{"formula": "zinc cyanamide", "sg": "No. 122", "case": "(110) slab, 6.2 Å film", "xc": "HSE", "remark": "doubtful: the cells may differ in a second way, such as a distortion that only some of them made, so their differences needn't come from the stated change", "E_vac − E_VBM [eV]": 7.01}
{"formula": "CsRbHCl", "sg": "No. 160", "case": "(11-20) slab, 9.1 Å film", "xc": "r²SCAN", "E_vac − E_VBM [eV]": 3.71}
{"formula": "GaVO4", "sg": "C2/m", "case": "(001) surface, 6.2 Å film", "xc": "HISS", "E_vac − E_VBM [eV]": 8.51}
{"formula": "NaLi2LaP2", "sg": "No. 164", "case": "(11-20) slab, 6.4 Å film", "xc": "GGA-PBEsol", "E_vac − E_VBM [eV]": 3.77}
{"formula": "ordered W0.5Mo0.5STe", "sg": "No. 10", "case": "two-dimensional crystal, 3 layers", "xc": "HSE06+D3", "remark": "doubtful", "E_vac − E_VBM [eV]": 4.08}
{"formula": "SrMn2F6", "sg": "No. 162", "case": "(10-11) slab, 7.0 Å film", "xc": "optB88-vdW", "E_vac − E_VBM [eV]": 4.53}
{"formula": "Cs2MoOCl5", "sg": "I4mm", "case": "(100) surface, 7.2 Å film", "xc": "LDA", "E_vac − E_VBM [eV]": 5.19}
{"formula": "Zn3SSeTe", "sg": "No. 44", "case": "(100) slab, 8.1 Å film", "xc": "r²SCAN", "E_vac − E_VBM [eV]": 5.54}
{"formula": "HfNAt", "sg": "No. 59", "case": "two-dimensional crystal, 2 layers", "xc": "r2SCAN+rVV10", "E_vac − E_VBM [eV]": 5.22}
{"formula": "Pd2GeO6", "case": "substitutional arsenic on the oxygen site (next to 2 Ge and 1 Pd) in a sheet, 1 in 30", "xc": "GGA-PBEsol", "remark": "doubtful", "E_vac − E_VBM [eV]": 6.95}
{"formula": "CdO", "sg": "P63/mmc", "case": "(0001) surface, 9.5 Å film", "xc": "LDA", "E_vac − E_VBM [eV]": 5.61}
{"formula": "InGaSe3", "sg": "No. 12", "case": "two-dimensional crystal, 2 layers", "xc": "EV93", "E_vac − E_VBM [eV]": 5.79}
{"formula": "TlCdSb", "sg": "No. 62", "case": "(010) slab, 4.9 Å film", "xc": "HSE", "E_vac − E_VBM [eV]": 4.07}
{"formula": "cesium hexachlorostannate", "sg": "No. 164", "case": "(10-10) slab, 12.5 Å film", "xc": "vdW-DF2", "E_vac − E_VBM [eV]": 6.66}
{"formula": "ZrSnSe4", "case": "two-dimensional crystal", "xc": "HSE", "E_vac − E_VBM [eV]": 6.43}
{"formula": "MgCd2STe2", "sg": "No. 44", "case": "(010) slab, 19.9 Å film", "xc": "HSE", "E_vac − E_VBM [eV]": 5.99}